With r2SCAN, we obtain for Mg<sub>6</sub>PtIn<sub>3</sub> intermetallic (Pnnm) a unscreened plasma energy of free electrons of 4.99 eV, a least unscreened plasma energy over polarisations of 4.46 eV, a lowest plasmon of 11.53 eV, a plasmonic quality −ε1/ε2 at 633 nm of 1.3, a sunlight absorbed by an opaque piece of 20 % and a daylight through a 10 nm film of 21 %.

Calculations on ZrMnCoP2 (I-4m2) with r2SCAN yield a field gradient Vzz (Zr) of -3.84 ×10²¹ V/m², a field gradient's asymmetry (Zr) of 0.00, a quadrupole coupling size (Zr) of 16.4 MHz, a highest NQR line (Zr) of 4.91 MHz, a field gradient Vzz (Mn) of 0.35 ×10²¹ V/m² and a field gradient's asymmetry (Mn) of 0.00.

Calculations on NaV(HPO<sub>4</sub>)<sub>2</sub> (C2/c) with r²SCAN+U shifted to the HSE06 gap yield a refractive index at long wavelengths of 1.61, an electronic permittivity of 2.59, a refractive index at 589 nm of 1.63, a birefringence at long wavelengths of 0.030, a birefringence at 589 nm of 0.032 and a Abbe number of 53.

Calculations on CaAcMg<sub>2</sub> intermetallic (Fm-3m) with r2SCAN yield a states at the Fermi level per eV per atom of its element (Ca 3d) of 0.55, a states at the Fermi level per eV per atom of its element (Ac 6d) of 1.69 and a states at the Fermi level per eV per atom of its element (Ac 5f) of 0.34.

Calculations on PbPtF<sub>6</sub> (lead platinum fluoride) (R-3m) with r2SCAN yield a shear modulus of 21.1 GPa, a Young's modulus of 57.3 GPa, a Poisson ratio of 0.36, a density of 7.87 g/cm³, a hydrostatic bulk modulus of 66.7 GPa and a universal anisotropy index of 1.3. Measurements on it find a density of 7.98 g/cm³ (BaGeF6 type, powder).

Calculations on C<sub>12</sub>H<sub>12</sub>Ag<sub>2</sub>CoN<sub>8</sub> (P-42<sub>1</sub>c) with r²SCAN+rVV10 yield a bulk over shear modulus of 2.13, a longitudinal sound speed of 3.92 km/s, a transverse sound speed of 2.11 km/s, a mean sound speed of 2.35 km/s, a Debye temperature of 317 K and a minimum lattice thermal conductivity of 0.93 W/(m K).

Calculations on Y<sub>2</sub>RuPd intermetallic (P4/mmm) with r2SCAN yield a formation energy of -0.67 eV/atom.

With r²SCAN+U, we obtain for Rb<sub>3</sub>FeO<sub>3</sub> (rubidium iron oxide) (C2/m) a distance to the next valence band of its spin of 0.19 eV.

Calculations on Cs<sub>2</sub>CdCrBr<sub>6</sub> (cesium cadmium chromium bromide) (I4/mmm) with HSE06 yield a calculated least direct gap of 2.04 eV.

Calculations on Ca<sub>8</sub>Mg<sub>2</sub>Zn intermetallic (C2/m) with r2SCAN yield a quadrupole coupling size (Zn) of 9.62 MHz and a highest NQR line (Zn) of 2.66 MHz.

With r2SCAN, we obtain for Y<sub>3</sub>CoC<sub>4</sub> (yttrium cobalt carbide) (Immm) a resistivity times mean free path along worst axis of 83.3 ×10⁻¹⁶ Ω m².

With r²SCAN+rVV10, we obtain for Rb4Sm3BiS8 (R-3m) an electron mass (in the ab plane) of 0.63 m_e and an electron mass (along c) of 0.76 m_e.